We ran RPBE ΔSCF on r²SCAN+rVV10 geometries on a surface W atom (bonded to 10 W, and to 2 C of the adsorbate; 0.1 Å above the adsorbate-free surface's top heavy atom) beside the adsorbed product of the step CoCp(CO)2 → Co(C5H5)(CO)* + CO* on W(110) (clean surface) (adsorbate coverage of 0.88 per nm²) (remark: its lab check passed, but had no case like this; the product may have lower forms) and found that its W 4f7/2 binding energy (referenced to the Fermi level, calibrated to one measured line) is 31.27 eV and its W 4f7/2 CLS relative to the substrate component is -0.12 eV.